DFT results

[r²SCAN] AgCl6Ru [R-3]: density-of-states mass of conduction electrons = 1.8 mₑ, 300 K effective density of conduction-band states N_C = 6e+19 cm^-3, energy separation to the next conduction band of the same spin = 0.12 eV, effective hole mass = 4.7 mₑ, m_dh* = 8.1 mₑ, 300 K effective density of valence-band states N_V = 5.8e+20 cm^-3
[r²SCAN] Ba2H7O7Tl [C2/c]: density-of-states mass of conduction electrons = 0.53 mₑ, 300 K effective density of conduction-band states N_C = 9.8e+18 cm^-3, energy of the next conduction band above the lowest one = 1.02 eV, effective hole mass = 6.4 mₑ, m_dh* = 6.8 mₑ, 300 K effective density of valence-band states N_V = 4.5e+20 cm^-3
[r²SCAN] INaNiO6 [P312]: density-of-states mass of conduction electrons = 6.4 mₑ, 300 K effective density of conduction-band states N_C = 4.1e+20 cm^-3, energy of the next conduction band above the lowest one = 0.29 eV, effective hole mass = 6.2 mₑ, m_dh* = 8.4 mₑ, 300 K effective density of valence-band states N_V = 6.1e+20 cm^-3
[r²SCAN] CeS3Sr [Pnma]: density-of-states mass of conduction electrons = 19 mₑ, 300 K effective density of conduction-band states N_C = 2.1e+21 cm^-3, energy of the next conduction band above the lowest one = 0.00 eV, effective hole mass = 1.4 mₑ, m_dh* = 1.4 mₑ, 300 K effective density of valence-band states N_V = 4e+19 cm^-3
[r2SCAN+rVV10] ordered Rb1.5K0.5Po [P-4m2]: density-of-states mass of conduction electrons = 0.27 mₑ, 300 K effective density of conduction-band states N_C = 3.5e+18 cm^-3, energy of the next conduction band above the lowest one = 1.04 eV, effective hole mass = 14 mₑ, m_dh* = 9.6 mₑ, 300 K effective density of valence-band states N_V = 7.5e+20 cm^-3
[r²SCAN] CsUO3Cl [P21/m]: density-of-states mass of conduction electrons = 19 mₑ, 300 K effective density of conduction-band states N_C = 2.1e+21 cm^-3, energy of the next conduction band above the lowest one = 0.00 eV, effective hole mass = 6.6 mₑ, m_dh* = 7.6 mₑ, 300 K effective density of valence-band states N_V = 5.3e+20 cm^-3
[r2SCAN+U] huntite-type B4Cr3O12Tb: density-of-states mass of conduction electrons = 2.4 mₑ, 300 K effective density of conduction-band states N_C = 9.5e+19 cm^-3, energy separation to the next conduction band of the same spin = 0.03 eV, separation between the spin-up and spin-down conduction band minima = 0.77 eV, effective hole mass = 3.6 mₑ, m_dh* = 3.1 mₑ
[r2SCAN+rVV10] C6H4N2O7U [C2]: density-of-states mass of conduction electrons = 23 mₑ, 300 K effective density of conduction-band states N_C = 2.9e+21 cm^-3, energy of the next conduction band above the lowest one = 0.00 eV, effective hole mass = 15 mₑ, m_dh* = 15 mₑ, 300 K effective density of valence-band states N_V = 1.5e+21 cm^-3
[r2SCAN+rVV10] MoS2Se4W2 [P3m1]: density-of-states mass of conduction electrons = 1.1 mₑ, 300 K effective density of conduction-band states N_C = 3e+19 cm^-3, energy of the next conduction band above the lowest one = 0.61 eV, effective hole mass = 1.1 mₑ, m_dh* = 1.0 mₑ, 300 K effective density of valence-band states N_V = 2.5e+19 cm^-3
[r2SCAN+U] Co3F12NiTl2 [C2/m]: density-of-states mass of conduction electrons = 7.7 mₑ, 300 K effective density of conduction-band states N_C = 5.4e+20 cm^-3, energy separation to the next conduction band of the same spin = 0.04 eV, separation between the spin-up and spin-down conduction band minima = 3.15 eV, effective hole mass = 34 mₑ, m_dh* = 13 mₑ
[r2SCAN+U] ordered Mg0.5Zn0.5V2O5 [Amm2]: density-of-states mass of conduction electrons = 12 mₑ, 300 K effective density of conduction-band states N_C = 1.1e+21 cm^-3, energy separation to the next conduction band of the same spin = 0.04 eV, effective hole mass = 6.4 mₑ, m_dh* = 12 mₑ, 300 K effective density of valence-band states N_V = 9.9e+20 cm^-3
[r2SCAN+rVV10] C12H14Cl2O4 [C2/c]: density-of-states mass of conduction electrons = 13 mₑ, 300 K effective density of conduction-band states N_C = 1.2e+21 cm^-3, energy of the next conduction band above the lowest one = 0.01 eV, effective hole mass = 14 mₑ, m_dh* = 12 mₑ, 300 K effective density of valence-band states N_V = 9.8e+20 cm^-3
[r²SCAN] AgCu2AsS4 [I-42m]: density-of-states mass of conduction electrons = 0.15 mₑ, 300 K effective density of conduction-band states N_C = 1.5e+18 cm^-3, energy of the next conduction band above the lowest one = 1.45 eV, effective hole mass = 0.61 mₑ, m_dh* = 0.71 mₑ, 300 K effective density of valence-band states N_V = 1.5e+19 cm^-3
[r²SCAN] BaMoO6Pa [P-31c]: density-of-states mass of conduction electrons = 2.3 mₑ, 300 K effective density of conduction-band states N_C = 8.8e+19 cm^-3, energy separation to the next conduction band of the same spin = 0.00 eV, separation between the spin-up and spin-down conduction band minima = 0.40 eV, effective hole mass = 22 mₑ, m_dh* = 10 mₑ
[r²SCAN] As2BaBe2O8 [P-3m1]: density-of-states mass of conduction electrons = 0.54 mₑ, 300 K effective density of conduction-band states N_C = 9.8e+18 cm^-3, energy of the next conduction band above the lowest one = 1.00 eV, effective hole mass = 1.8 mₑ, m_dh* = 3.4 mₑ, 300 K effective density of valence-band states N_V = 1.6e+20 cm^-3
[r2SCAN+rVV10] S3Tl2U [P2_1/m]: density-of-states mass of conduction electrons = 7.3 mₑ, 300 K effective density of conduction-band states N_C = 4.9e+20 cm^-3, energy separation to the next conduction band of the same spin = 0.00 eV, effective hole mass = 3.3 mₑ, m_dh* = 5.8 mₑ, 300 K effective density of valence-band states N_V = 3.5e+20 cm^-3